Simulation summary

* rhombohedral NaBaZrSbO6 (R3, no. 146): r2SCAN E_form of the lowest-energy stoichiometric antisite pair 0.07 eV
* orthorhombic GaSnSbO6 (Cmmm, no. 65): r2SCAN E_form of the lowest-energy stoichiometric antisite pair 0.15 eV
* trigonal BaMg2Bi2 (P-3m1, no. 164), elements: metals: r2SCAN+rVV10 E_form of the lowest-energy stoichiometric antisite pair 2.99 eV
* tetragonal Tb4Ga13 (P4/mmm, no. 123): r2SCAN E_form of the lowest-energy stoichiometric antisite pair 1.79 eV
* orthorhombic Li2BaSi (Pmmn, no. 59), elements: metals: r2SCAN+rVV10 E_form of the lowest-energy stoichiometric antisite pair 1.16 eV
* orthorhombic CuInTiS3 (Cmcm, no. 63), elements: metals: r2SCAN+rVV10 E_form of the lowest-energy stoichiometric antisite pair 1.32 eV
* cubic ZrPtSn (F-43m, no. 216), elements: metals: r2SCAN E_form of the lowest-energy stoichiometric antisite pair 4.32 eV
* NiFe2O4 (P4122), elements: metals: r2SCAN E_form of the lowest-energy stoichiometric antisite pair 0.13 eV